Simulation summary

rhombohedral AgNi3Cu3Al [#160]
functional: r²SCAN
computed band gap Eg: 0.00 eV

rhombohedral Rb2K2SnBi2 [#166]
functional: MACE-MPA-0 (machine-learned potential)
volume per atom: 52.0 A^3/atom

Hf2ReS3Se3 [Cm], -0.5% biaxial strain in the (001) plane
functional: rVV10
volume per atom: 22.2 A^3/atom

C4H16Cl6N2Pt [Immm], -1.6% uniaxial strain along [100]
functional: B3LYP
computed band gap Eg: 3.90 eV

tetragonal BaAs2Nb2O9 [#139]
functional: r²SCAN+D3(BJ)
volume per atom: 12.5 A^3/atom

orthorhombic CrCoTe [#63], P = 4 GPa
functional: vdW-DF3-opt1
density of electronic states g(E) within roughly 0.2 eV on either side of the Fermi level: 0.551 states/eV per atom

Th4N2Bi2SO [C222], +0.5% biaxial strain in the (100) plane
functional: r²SCAN
strain energy: 0.501 meV per atom
average in-plane stress (tensile positive): 0.808 GPa

Ba2NdRuO6 [Fm-3m]
functional: PBEsol
a: 8.334 Å
mass per unit volume: 7.068 g/cc
average distance from each atom to its closest neighbor: 2.187 Å

monoclinic ZnCuAg3 [#8], at the lattice parameters of ZnAuAg3
functional: HSEsol
computed band gap Eg: 0.00 eV

orthorhombic TaMoRh8 [#65]
functional: HSE06
volume per atom: 14.1 A^3/atom

monoclinic IrCo2Ni8 [#12], uniaxial [010] strain of -1%
functional: r²SCAN
total magnetic moment per atom: 0.93 μB/atom

tetragonal YAu2Sn2 [#129]
functional: PET-OMat-S (machine-learned potential)
remark: without LO-TO splitting
highest phonon wavenumber at q = 0 (without LO–TO splitting): 199 cm^-1

trigonal ordered SnPbS0.5Se1.5 [#156]
functional: r²SCAN
harmonic mean of the directional hole effective masses: 0.564 m0

Sc2GeS4 [C2/m]
functional: SCAN0
computed minimum direct band gap: 2.620 eV

rhombohedral CuB2GeO6 [#148]
functional: MACE-MPA-0 (machine-learned potential)
frequency of the lowest Γ-point optical mode (negative values denote imaginary frequencies): 166.5 cm^-1

rhombohedral RbK4AgAs2 [#166]
functional: MACE-MPA-0 (machine-learned potential)
E_form: -0.35 eV per atom

monoclinic C4H9NO4Se [#7], P = 4.5 GPa
functional: B3PW91
computed minimum direct band gap: 5.226 eV

tetragonal AmOBr [#129]
functional: rev-vdW-DF2+SOC
largest local magnetic moment (spin contribution): 5.605 μ_B
maximum magnitude of the site-projected orbital moment: 1.764 μ_B

rhombohedral Nb7Ni [#166], +1% strain along the [11-20] axis, no transverse cell relaxation
functional: r²SCAN
density of electronic states g(E) within roughly 0.4 eV on either side of the Fermi level: 0.952 states/eV per atom
strain energy: 1.227 meV per atom
applied uniaxial stress (σ > 0 for tension): 2.308 GPa

orthorhombic ordered Hf2TiSi0.5Ge1.5 [#38], uniaxial [100] strain of +2.4%
functional: HSE06
computed band gap Eg: 0.00 eV

Co5Ni2Si2Ge2 [P3m1], -1% uniaxial strain along [11-20]
functional: PBEsol
total magnetic moment per atom: 0.05 μB/atom

trigonal ordered HfTaS2.5Se1.5 [#156], P = 6 GPa
functional: r²SCAN-L
density of electronic states g(E) within roughly 0.4 eV on either side of the Fermi level: 0.329 states/eV per atom

rhombohedral TlYbO2 [#166]
functional: PBEsol
CBM effective mass: 0.61 m0

tetragonal C2HgN2 [#122], shear strain of +4.5% between the [110] and [001] directions
functional: EV93
harmonic mean of the directional hole effective masses: 2.604 m0

rhombohedral VCr2GaO6 [#146]
functional: PBEsol
remark: not the ground state
E_form: -2.04 eV per atom

tetragonal Nb5Ag2 [#139], -2.4% (110) biaxial strain
functional: r²SCAN
volume per atom: 17.4 A^3/atom

rhombohedral TiV3C3 [#160], +3% (0001) biaxial strain, out-of-plane dimension fixed
functional: r²SCAN+rVV10
density of electronic states g(E) within roughly 0.2 eV on either side of the Fermi level: 0.689 states/eV per atom

trigonal Ru6Co4CuNi [#156]
functional: r²SCAN
density of electronic states g(E) within roughly 0.4 eV on either side of the Fermi level: 0.824 states/eV per atom
spin polarisation in the vicinity of the Fermi level: -29.62 %
largest local magnetic moment (spin contribution): 2.019 μ_B

trigonal WSn3Se8 [#156]
functional: r²SCAN+rVV10
remark: doubtful: the average over energy may be far from the value at the Fermi level itself, and can even change the other way
density of electronic states g(E) within roughly 0.4 eV on either side of the Fermi level: 0.204 states/eV per atom

monoclinic As2Se3 [#12], +2% strain along the [010] axis, no transverse cell relaxation
functional: HSE06+D3
average distance from each atom to its closest neighbor: 2.461 Å
minimum distance from Se to its nearest neighbors: 2.399 Å
longest Se bond length in the first coordination shell: 2.855 Å

orthorhombic BaScCuS3 [#63]
functional: PBEsol
harmonic mean of the directional hole effective masses: 0.546 m0

monoclinic Ba2SiO4 [#11], -1.2% (100) biaxial strain
functional: LDA
computed band gap Eg: 4.34 eV